TiNb5NiPt (Pmm2, #25), -0.75% biaxial strain parallel to (100) by r2SCAN → density of states within about 0.2 eV of the Fermi energy 0.755 states/eV per atom, strain-induced change in total energy 2.449 meV per atom, average of the two in-plane principal stresses (tension taken as positive) -3.204 GPa
KHgPS4 (I-4, #82) by BEEF-vdW → conduction-band effective mass 0.74 m₀
IrCo (Pm-3m, #221) by PBEsol (remark: not the ground state; without LO-TO splitting) → ω_max(Γ) 241 cm-1
IrPd5Ni6 (Pmm2, #25) by MACE-MPA-0 (machine-learned potential) → polycrystalline shear modulus in the Voigt-Reuss-Hill approximation 54.86 GPa, Hill Young's modulus E_H 149.6 GPa, Poisson's ratio (Hill) 0.363, v_L (polycrystal) 4.760 km/s, isotropic aggregate V_S 2.207 km/s, Debye temperature from elastic wave velocities 313.0 K